DFT results

| compound | symmetry | method | E_form [eV/atom] |
|---|---|---|---|
| PtSi2 | Pnnm, #58 | LDA | -0.5 |
| NbSiBi | P4/nmm | PBEsol | -0.3 |
| PbHgTeSe | Cm | PBEsol | -0.2 |
| Y2S2Te | P-3m1 | optB88-vdW | -2.1 |